First-principles data

Sc3VRu4 (P4/mmm) by LAK → volume 16.2 Å³ per atom
Mg3AsCl3 (Pm-3m) by r2SCAN+D3(BJ) → volume 20.7 Å³ per atom